tetragonal yttrium cobalt iridium silicide (Y<sub>2</sub>CoIr<sub>3</sub>Si<sub>4</sub>) (space group P-4m2) was studied in r²SCAN, where its density of states at the Fermi level with spin-orbit coupling equals 0.51 per eV per atom and its cohesive energy with SOC equals 6.07 eV per atom.
Within r²SCAN, monoclinic YTa<sub>6</sub>C<sub>3</sub>S<sub>6</sub> (space group C2/m) is found to have a second-order elastic constant C<sub>44</sub> of 58.7 GPa, a second-order elastic constant C<sub>55</sub> of 58.7 GPa, a second-order elastic constant C<sub>66</sub> of 94.0 GPa, a second-order elastic constant C<sub>15</sub> of -0.5 GPa, a second-order elastic constant C<sub>25</sub> of 3.6 GPa and a second-order elastic constant C<sub>35</sub> of 2.1 GPa.
Within r²SCAN, V2CoPtH (space group P4/mmm) is found to have an E<sub>f</sub> of -0.35 eV per atom.
triclinic strontium neptunium oxide (Sr<sub>5</sub>Np<sub>5</sub>O<sub>18</sub>) (space group P-1) was studied in r²SCAN+U, where its E<sub>f</sub> equals -3.37 eV per atom.